| formula | symmetry | case | functional | mean O 1s BE (with core hole) [eV] | span of 1s XPS binding energies over all oxygen sites [eV] |
|---|---|---|---|---|---|
| Bi2O3 (bismuth oxide) | P-3m1 | element: O | r2SCAN, with a core hole | 528.30 | 1.00 |